Calculated properties

| Compound | Space group | Case | observed | Functional | Remark | Result |
|---|---|---|---|---|---|---|
| ordered Sn₀.₂₅Ge₀.₇₅ | P3m1, #156 | - | - | DFT (PBE) | - | length of lattice vector a 4.220 Å; cell length c 6.976 Å; mass density 5.195 g/cm³; average nearest-neighbor distance ⟨dNN⟩ 2.551 Å; shortest distance between non-H atoms 2.507 Å |
| rocksalt CdSe | - | - | CdSe (cadmoselite, wurtzite type, P63mc): density = 5.66 g/cm³ (X-ray density) | DFT (PBE) | - | length of lattice vector a 5.743 Å; mass density 6.712 g/cm³; average nearest-neighbor distance ⟨dNN⟩ 2.871 Å; shortest interatomic distance 2.871 Å |
| Ag₅PS₄I₂ | Amm2, #38 | - | - | DFT (PBE) | - | length of lattice vector a 7.585 Å; lattice parameter b 11.32 Å; cell length c 6.994 Å; mass density 5.265 g/cm³; average nearest-neighbor distance ⟨dNN⟩ 2.399 Å; average distance d_avg from I to the 3 nearest atoms 2.892 Å |
| zincblende SiC | - | P incorporated on the Si sublattice, substituted fraction x = 1/16 | - | DFT (PBEsol) | - | length of lattice vector a 4.348 Å; average distance from the impurity site to the 4 nearest atoms 1.818 Å; volume change per atom -0.793 % |
| ordered PbSe₀.₂₅S₀.₇₅ | Pm3̄m, #221 | - | - | DFT (PBE) | - | length of lattice vector a 6.061 Å; mass density 7.489 g/cm³; average nearest-neighbor distance ⟨dNN⟩ 3.030 Å; average distance d_avg from Pb to the 6 nearest atoms 3.030 Å |
| Ga₃P₂Sb | P3m1, #156 | - | - | DFT (PBEsol) | - | length of lattice vector a 3.989 Å; cell length c 19.79 Å |
| ordered Ga₀.₅Al₀.₅Sb | R3m, #160 | - | - | DFT (PBE) | - | length of lattice vector a 4.403 Å; cell length c 21.55 Å; mass density 4.687 g/cm³; average nearest-neighbor distance ⟨dNN⟩ 2.694 Å; shortest interatomic distance 2.693 Å |
| ordered GeS₀.₅Se₀.₅ | Pmn2₁, #31 | - | - | rev-vdW-DF2 | - | length of lattice vector a 3.786 Å; lattice parameter b 10.77 Å; cell length c 4.356 Å |
| WSSe | P-6m2 | - | - | PBE+D3(BJ) | - | length of lattice vector a 3.214 Å; cell length c 12.47 Å; mass density 8.780 g/cm³; average nearest-neighbor distance ⟨dNN⟩ 2.473 Å; average distance d_avg from W to the 6 nearest atoms 2.473 Å |
| ScInSe₃ | P3m1, #156 | - | - | PBE+D3(BJ) | - | length of lattice vector a 3.974 Å; cell length c 9.528 Å; mass density 5.055 g/cm³; average nearest-neighbor distance ⟨dNN⟩ 2.599 Å; average spacing between neighboring layers 9.528 Å |
| rocksalt ScAs | Fm3̄m, #225 | - | a = 5.487 Å (NaCl type) | DFT (r2SCAN) | - | length of lattice vector a 5.473 Å; mass density 4.856 g/cm³; average nearest-neighbor distance ⟨dNN⟩ 2.737 Å; average distance d_avg from Sc to the 6 nearest atoms 2.737 Å |
| cubic Laves phase TiCo₂ | - | - | a = 6.692 Å (MgCu2 type (C15)) | DFT (PBEsol) | - | length of lattice vector a 6.563 Å |
| 1T-PtSe₂ | - | Br incorporated on the Se sublattice, 1-in-18 doping, with -1.5% equibiaxial strain parallel to (0001) | - | PBE+D3(BJ) | - | length of lattice vector a 3.715 Å; cell length c 5.005 Å; average distance from the impurity site to the 3 nearest atoms 2.653 Å; volume change per atom 1.448 % |
| Hf₂ZrS₆ | - | P incorporated on the S sublattice (next to 3 Hf) in a sheet, substituted fraction x = 1/18 | - | DFT (PBEsol) | - | length of lattice vector a 3.597 Å; lattice parameter b 18.69 Å; thickness between the outermost atoms 3.005 Å; average distance from the impurity site to the 3 nearest atoms 2.550 Å; change in the in-plane area per atom -0.917 % |
| Lu2O3 | Ia-3 | - | a = 10.39 Å (D5_3 (bixbyite type), diffraction) | DFT (PBEsol) | - | length of lattice vector a 10.31 Å |
| ordered In₀.₈Ga₀.₂As₀.₄Sb₀.₆ | Cm, #8 | Sn incorporated on the In sublattice (site 3 of 4), substituted fraction x = 1/12 | - | DFT (PBE) | - | length of lattice vector a 7.865 Å; lattice parameter b 4.528 Å; cell length c 18.62 Å; average distance from the impurity site to the 4 nearest atoms 2.809 Å; volume change per atom 0.732 % |
| ordered Ge₀.₂₅Si₀.₇₅O₂ | Cmmm, #65 | Ag incorporated on the Si sublattice (site 1 of 2), substituted fraction x = 1/6 | - | DFT (PBEsol) | - | length of lattice vector a 6.113 Å; lattice parameter b 6.092 Å; cell length c 5.605 Å; average distance from the impurity site to the 6 nearest atoms 1.999 Å; volume change per atom 5.580 % |
| Ge₅Sn | P3m1, #156 | - | - | DFT (PBEsol) | - | length of lattice vector a 4.121 Å; cell length c 10.12 Å |
| YNi₂Si₂ | I4/mmm, #139 | Sb incorporated on the Si sublattice, substituted fraction x = 1/10 | - | DFT (PBEsol) | - | length of lattice vector a 3.970 Å; cell length c 9.511 Å; average distance from the impurity site to the 5 nearest atoms 2.510 Å; volume change per atom 3.009 % |
| MoPt2-type WPt₂ | - | Nb incorporated on the W sublattice, substituted fraction x = 1/9 | - | DFT (PBEsol) | - | length of lattice vector a 2.766 Å; lattice parameter b 3.936 Å; cell length c 8.287 Å; average distance from the impurity site to the 12 nearest atoms 2.778 Å; volume change per atom 0.453 % |
| AlAs | Cmc2₁, #36 | - | AlAs (zincblende, F-43m): density = 3.7 g/cm³ (298 K) | DFT (PBEsol) | - | length of lattice vector a 4.012 Å; lattice parameter b 6.938 Å; cell length c 6.587 Å; mass density 3.692 g/cm³; average nearest-neighbor distance ⟨dNN⟩ 2.457 Å; average distance d_avg from As to the 4 nearest atoms 2.460 Å |
| Ba₂H₃NSe₆ | P6̄2m, #189 | - | - | DFT (r2SCAN) | - | length of lattice vector a 8.617 Å; cell length c 4.603 Å; mass density 4.295 g/cm³; average nearest-neighbor distance ⟨dNN⟩ 1.913 Å; average distance d_avg from Ba to the 15 nearest atoms 3.566 Å |
| ordered Ga₀.₇₅Al₀.₂₅P₀.₂₅As₀.₇₅ | Cm, #8 | - | - | DFT (r2SCAN) | - | length of lattice vector a 13.16 Å; lattice parameter b 3.973 Å; cell length c 6.874 Å; mass density 4.614 g/cm³; average nearest-neighbor distance ⟨dNN⟩ 2.409 Å; conventional unit cell angle β 100.1 deg |
| ordered GaP₀.₅Sb₀.₅ | P3m1, #156 | - | - | DFT (PBE) | - | length of lattice vector a 4.131 Å; cell length c 6.835 Å |
| ScInGa₂O₆ | P3̄m1, #164 | - | - | DFT (PBEsol) | - | length of lattice vector a 3.308 Å; cell length c 11.86 Å |
| ordered SnS₁.₅Se₀.₅ | P3m1, #156 | As incorporated on the S sublattice (site 2 of 3), 1-in-12 doping, with +1% equibiaxial strain parallel to (0001) | - | PBE+D3(BJ) | - | length of lattice vector a 3.746 Å; cell length c 11.29 Å; average distance from the impurity site to the 3 nearest atoms 2.703 Å; volume change per atom -3.068 % |
| InAlO₃ | Cm, #8 | - | - | DFT (PBEsol) | - | length of lattice vector a 12.04 Å; lattice parameter b 3.133 Å; cell length c 5.906 Å; mass density 5.690 g/cm³; average nearest-neighbor distance ⟨dNN⟩ 1.896 Å; conventional unit cell angle β 96.24 deg |
| Zr₂CS MAX phase | - | - | a = 3.4, c = 12.11 Å (hexagonal) | DFT (r2SCAN) | - | length of lattice vector a 3.427 Å; cell length c 12.21 Å |
| In2Al3P2As3 | R3m | - | - | DFT (PBEsol) | - | length of lattice vector a 4.069 Å; cell length c 49.84 Å; mass density 4.163 g/cm³; average nearest-neighbor distance ⟨dNN⟩ 2.437 Å; shortest interatomic distance 2.355 Å |
| Be24HfMn | C2/m | Zn substituting for Be (site 5 of 10), 1 in 24 | - | DFT (PBE) | - | length of lattice vector a 8.505 Å; lattice parameter b 7.403 Å; cell length c 8.427 Å; average distance from the impurity site to the 14 nearest atoms 2.460 Å; volume change per atom 2.842 % |
| FeSe | P4/nmm, #129 | Sb incorporated on the Se sublattice, 6.25% Sb doping | - | rev-vdW-DF2 | doubtful | length of lattice vector a 3.635 Å; cell length c 5.563 Å; average distance from the impurity site to the 4 nearest atoms 2.508 Å; volume change per atom 1.230 % |
| Ba₂ZrTaO₆ | Fm3̄m, #225 | - | - | DFT (PBEsol) | - | length of lattice vector a 8.273 Å |